1. Ta4Mo2SiCN4 (Imm2): PET-OMat-S (machine-learned potential) (remark: doubtful: the cell and its end members may not have kept one structure) energy of mixing ΔE_mix (reference states: Ta2MoCN2 and Ta2MoSiN2, both in space group Amm2) 153.6 meV/atom